At the RPBE level, W in bcc Mo at the Σ = 3 symmetric tilt boundary, GB plane (112), rotation axis [1-10] (one solute per 0.73 nm² of boundary area) (remark: the same calculation in r2SCAN missed its lab check) shows a ΔE_seg for the most stable segregation site, bulk Mo substitutional reference (negative = attractive) of 0.01 eV.
According to PBE0-D3(BJ), gaseous TiCl2(NH2)2 has a permanent dipole moment of 3.44 D, an energy of the highest-lying occupied molecular orbital of -7.93 eV, a theoretical HOMO-LUMO separation of 5.63 eV, a ZPVE of 137.9 kJ/mol, a S⦵(298 K) of 382 J/(mol K) and a harmonic vibrational frequency of the most intense IR band of 545 cm^-1.
At the DFT-HSE06 level, an N vacancy near the interface of a Si3N4 layer on the polar faces of Al0.25Ga0.75N (interface 2 between Al0.25Ga0.75N (N face, (000-1)) and amorphous Si3N4, 2.3 Å into the Si3N4, 3 Si nearest neighbours) (remark: one site in one model; the defect moves or rebonds away from this site) shows a total spin moment in charge state 0 of 1 μ_B, a smallest Si-Si interatomic distance across the vacant site (charge state 0) of 2.69 Å and a largest atomic Hirshfeld spin population, on Si, charge state 0 of 0.50 μ_B.
At the r2SCAN+rVV10//rev-vdW-DF2 level, an adlayer of TiCp on Si-terminated C54-TiSi2(111) (surface cell area 1.82 nm²) (remark: not checked against measurements; may be too high, as it was run without spin) shows an average formation energy per adsorbate with respect to solid Ti, CH4 gas and H2 gas, 3.9 adsorbates/nm² of 4.29 eV.
According to DFT-r2SCAN, a free-standing 0.69 nm thick (111) film of Al [Fm-3m] (3 atomic layers, 300 K, current along [10-1], by projection on atomic spheres) has a fraction of the ballistic conductance carried by layer 1 from the top of 34.8 % and a fraction of the ballistic conductance carried by layer 2 from the top of 30.5 %.
At the rev-vdW-DF2 level, the reaction CCHCHCC(C)O* → CHCHCC(C)O* + C* on Ir(211) (remark: not checked against measurements) shows a reaction energy at infinite separation of the adsorbed species of 0.09 eV.
At the DFT-r2SCAN level, an O atom (bonded to 2 In and 1 Ga; to 3 In and 1 Ga without the defect; 3.64 Å from the defect) at interstitial H (charge -1; as a hydroxyl; nearest metals Ga at 2.4 Å, Zn at 2.7 Å, In at 2.7 Å, Ga at 2.9 Å and Ga at 3.0 Å) in amorphous InGaZnO4 (remark: such values missed their lab check; a learned potential made the glass; metals trap two of the electrons, and in HSE06 such forms are almost never as stable as charge +1; includes a lasting rearrangement of the glass) shows a ¹⁷O quadrupole coupling C_Q (eQV_zz/h) of 4.91 MHz and a quadrupolar asymmetry of 0.39.
According to rev-vdW-DF2//r2SCAN+rVV10, the reaction B(CH3)3(g) → B(CH3)2* + CH3* (dissociative adsorption) at two neighbouring atoms of a step's edge (bare C and bare C) on otherwise H-covered 4H-SiC(0001) with bilayer steps (2.62 nm² cell) (remark: not checked against measurements) has an adsorption energy of the reactant before it reacts (negative values mean binding) of -0.34 eV and an E_rxn (product vs. separated reactants) of -2.56 eV.
According to DFT-PBEsol, the band of the Si-H stretch of SiH bonded to three Si (one mode per cell) at the reacting site after the step SiH3CH3(g) → SiH2CH3* + H* (at the two atoms of one dimer (bare Si and bare Si)) on adsorbate-free Si(001)-(2x1) (cell area 2.4 nm²) (remark: the product may have lower forms) has an average bond length for the stretching mode of 1.509 Å.
At the r2SCAN+rVV10 level, benzotriazole adsorbed on bare β-Mo2N(001) (associative (non-dissociative) adsorption at 0.69 nm⁻²) (remark: the surface is metastable, as it has a lower form) shows a distortion energy of the surface on adsorption of 0.81 eV, a distortion energy of the adsorbate, E_dist,ads of 2.03 eV, an interaction energy between the deformed adsorbate and the deformed surface of -6.04 eV and an E_ads,nl (nonlocal dispersion part of the adsorption energy) of -0.87 eV.
According to transition-state theory on HSE06-D3(BJ)//r2SCAN+rVV10, RuO4 adsorbed on a full inhibitor layer of methanesulfonic acid (bound by MeSO3H + OH* → CH3SO3* + H2O; 0.7 per nm²) on amorphous SiO2 with a methylated surface, used as a model of SiOCH, having 2.8 Si-CH3 and 1.4 OH per square nanometer (1.45 nm² supercell) (remark: not checked against measurements; one patch of a glass that a learned potential made; the slab may have a lower form; with estimated vibrations) has a kB T² d ln k_des/dT for molecular desorption at 250 °C of 0.51 eV, a log10 k_des (k_des in s⁻¹) for desorption of the intact molecule at 150 °C of 9.3, a log10 k_des (k_des in s⁻¹) for desorption of the intact molecule at 250 °C of 10.5 and a log10 k_des (k_des in s⁻¹) for desorption of the intact molecule at 350 °C of 11.3.
According to DFT-PBEsol, polar o-HfO2 with 3.12% of the cations replaced by Mg and 1.56% of the O sites left vacant as compensation ((001) layer strained biaxially by -2%, random alloy modelled by a single Hf31MgO63 SQS, no domain walls, long axis as 1 and polarization direction as 3, fluorite taken as the nonpolar reference) (remark: not checked against measurements) has an effective d33 of a film clamped by its substrate, along the film normal of -1.40 pm/V.
At the B2GP-PLYP-D3(BJ)//ωB97X-D3(BJ) level, the gas-phase dissociative electron attachment e⁻ + WF5(OtBu) → WF4(OtBu)⁻ + F (remark: not checked against measurements) shows a thermochemical onset at 0 K of 3.51 eV.
At the r2SCAN with HSE06 band edges + a polaron self-interaction correction level, In replacing Y in yttrium aluminum garnet (Y3Al5O12) shows a no-phonon line energy for electron trapping by the defect in charge state +1 of 5.31 eV, a reorganisation energy λ for electron capture by a centre of charge +1 of 1.48 eV, an average phonon energy ⟨ħω⟩ for electron trapping at a defect of charge +1 of 63 meV, a lower-bound estimate of the Huang–Rhys parameter S for electron trapping in charge state +1 of 23.4, a classical barrier for electron capture by multiphonon emission at a center of charge +1 of 2.47 eV and an emission bandwidth at 300 K for electron capture by a center of charge +1 of 0.79 eV.
At the binary-encounter-Bethe (BEB) theory on Hartree-Fock orbitals with an ωB97M-V threshold level, gaseous Sb(SiH3) (name: (silyl)antimony) (remark: not checked against measurements) shows a total ionization cross section at an incident electron energy of 70 eV of 9.64 Å², a total ionization cross section at an incident electron energy of 100 eV of 8.66 Å², a total ionization cross section at an incident electron energy of 200 eV of 6.14 Å², a total ionization cross section at an incident electron energy of 500 eV of 3.30 Å² and a total ionization cross section at an incident electron energy of 1000 eV of 1.93 Å².
According to r2SCAN on r2SCAN+rVV10 geometries, the reaction B-N + HF → B-F + H-N of one molecule with one B-N bond in amorphous sp²-bonded BN (at one 1.46 Å bond picked for a low transition state, with the attacked B bonded to 3 N, and the leaving N to 3 B at angles of 95° and 139° to the bond) (remark: the same calculation in r2SCAN+rVV10 missed its lab check on reaction energies; the glass is a bond-switching model; other bonds change too) has a ΔrE relative to the infinitely separated molecule and glass, negative if exoergic of -2.15 eV.